Calculated properties

compound  space group  functional  volume per atom [Å³/atom]
Al1 C1 N1 Si1  P3m1, trigonal  optB86b-vdW  10.5